r2SCAN meta-GGA predicts that copper aluminum fluoride (CuAlF$_5$) (No. 71) has a heat of formation of -2.9 eV atom⁻¹.
r2SCAN meta-GGA predicts that Bi2InO5 (Pnma) has a heat of formation of -1.3 eV atom⁻¹.
r2SCAN meta-GGA predicts that intermetallic Zr$_2$V$_3$Pt (No. 194) has a heat of formation of -0.5 eV atom⁻¹.
r2SCAN meta-GGA gives intermetallic Y$_2$IrSn$_6$ (No. 65) a heat of formation of -0.5 eV atom⁻¹.
r2SCAN meta-GGA predicts that Ta$_2$MnCoIr$_2$Zn$_2$ (No. 115) has a heat of formation of -0.4 eV atom⁻¹.
r2SCAN meta-GGA predicts that Ga27As25N2 (R3m) has a heat of formation of -0.4 eV atom⁻¹.
r2SCAN meta-GGA predicts that K$_2$NaBO$_3$ (No. 5) has a heat of formation of -2.1 eV atom⁻¹.
r2SCAN meta-GGA gives AgBi$_6$O$_4$(PO$_4$)$_4$ (No. 2) a heat of formation of -1.8 eV atom⁻¹.
r2SCAN meta-GGA gives copper magnesium oxide (Cu$_2$MgO$_4$) (No. 57) a heat of formation of -1.3 eV atom⁻¹.
r2SCAN meta-GGA gives Li8CeSe6 (R-3, rhombohedral) a heat of formation of -1.5 eV atom⁻¹.
r2SCAN meta-GGA predicts that intermetallic Ba$_3$Pt$_2$Zn$_3$ (No. 63) has a heat of formation of -0.6 eV atom⁻¹.
r2SCAN+rVV10 gives intermetallic Ba$_2$YIn$_2$Bi$_4$ (No. 12) a heat of formation of -0.8 eV atom⁻¹.
r2SCAN meta-GGA predicts that Ni$_{21}$B$_6$Sb$_2$ (No. 225) has a heat of formation of -0.2 eV atom⁻¹.
r2SCAN+rVV10 gives KPu2Br6 (P-31m) a heat of formation of -1.9 eV atom⁻¹.
r2SCAN+rVV10 predicts that AgSbSe (No. 62) has a heat of formation of -0.1 eV atom⁻¹.
r2SCAN+rVV10 gives C27H29NO6S (P1) a heat of formation of -0.2 eV atom⁻¹.
r2SCAN meta-GGA predicts that thallium lead indium fluoride (TlPbInF$_6$) (No. 74) has a heat of formation of -2.5 eV atom⁻¹.
r2SCAN+U gives strontium iron scandium oxide (Sr$_2$FeScO$_5$) (No. 36) a heat of formation of -3.0 eV atom⁻¹.
r2SCAN+rVV10 predicts that LaTeI (No. 59) has a heat of formation of -1.8 eV atom⁻¹.
r2SCAN meta-GGA gives K2NaNbOF5 (I4mm) a heat of formation of -3.1 eV atom⁻¹.
r2SCAN meta-GGA predicts that yttrium zinc silicide (Y$_3$ZnSi$_3$) (No. 44) has a heat of formation of -0.8 eV atom⁻¹.
r2SCAN+rVV10 gives barium actinium aluminum telluride (BaAcAlTe$_4$) (No. 11) a heat of formation of -1.5 eV atom⁻¹.
r2SCAN meta-GGA gives silver chromium titanium sulfide (AgCrTiS$_4$) (No. 24) a heat of formation of -1.1 eV atom⁻¹.
r2SCAN+rVV10 predicts that LiBr·2H2O (P21/c) has a heat of formation of -1.3 eV atom⁻¹. Experimentally, LiBr(H2O)2 (phase not stated) has a formation enthalpy of -229.94 kcal/mol (298 K).
r2SCAN meta-GGA gives intermetallic CaAg$_6$Sn$_2$ (No. 123) a heat of formation of -0.1 eV atom⁻¹.
r2SCAN+U gives Fe(NH$_3$)$_2$PO$_4$ (No. 62) a heat of formation of -1.2 eV atom⁻¹.
r2SCAN meta-GGA predicts that Ta3Si2 (P4/mbm) has a heat of formation of -0.6 eV atom⁻¹.
r2SCAN+rVV10 predicts that C$_{15}$H$_{18}$ClIN$_2$O$_2$Pt (No. 2) has a heat of formation of -0.2 eV atom⁻¹.
r2SCAN meta-GGA predicts that beta-Au$_7$Ga$_2$ has a heat of formation of -0.1 eV atom⁻¹.
r2SCAN meta-GGA predicts that strontium hexafluorogermanate (SrGeF$_6$) (No. 166) has a heat of formation of -3.3 eV atom⁻¹.
r2SCAN meta-GGA predicts that NbPt2 (I4/mmm) has a heat of formation of -0.7 eV atom⁻¹.
r2SCAN+U gives yttrium magnesium manganese oxide (Y$_2$MgMnO$_6$) (No. 14) a heat of formation of -3.2 eV atom⁻¹.